PtCu4(10-11) surface (R-3m, no. 166), 9.1 Å thick | DFT (PBEsol) | electron work function: 4.86 eV
rutile GeO2 (P42/mnm), neutral H interstitial, 24-atom cell, Ge-rich | PET-OMat-S (machine-learned potential) | E_f: 0.90 eV
ZrTa6C7 (R-3m) | DFT (PBEsol) | a: 3.160 angstrom | c-axis lattice parameter: 54.22 angstrom
Ba3PbS2O10 (Cm) | PW91 | calculated band gap: 3.18 eV